First-principles data

zincite (zinc monoxide), Pt<sub>Zn</sub>, charge -1, spin 1/2, about Cs symmetry, nucleus: O with 3 Zn at 1.90 to 2.01 Å and 1 Pt at 2.04 Å, 2.04 Å from the atom with the most spin, mean of 2 alike by hybrid DFT (HSE06) => principal component of A(¹⁷O) with the smallest absolute value 1.09 MHz, oxygen-17 hyperfine interaction tensor eigenvalue with the middle absolute value -1.30 MHz, ¹⁷O HFC principal value A<sub>ii</sub> (greatest in magnitude) -20.6 MHz, core correction A<sub>1c</sub> to the ¹⁷O Fermi-contact hyperfine coupling 3.79 MHz
monoclinic hafnium(IV) oxide, (In<sub>Hf</sub>–Al<sub>Hf</sub>) defect complex, charge -1, spin 1/2, about C1 symmetry, nucleus: O with 3 Hf at 2.10 to 2.14 Å and 1 O at 2.15 Å, 2.15 Å from the atom with the most spin by hybrid DFT (HSE06) (remark: this charge is never the stable one) => principal component of A(¹⁷O) with the smallest absolute value -9.59 MHz, oxygen-17 hyperfine interaction tensor eigenvalue with the middle absolute value -10.0 MHz, ¹⁷O HFC principal value A<sub>ii</sub> (greatest in magnitude) -195 MHz, core correction A<sub>1c</sub> to the ¹⁷O Fermi-contact hyperfine coupling 52.5 MHz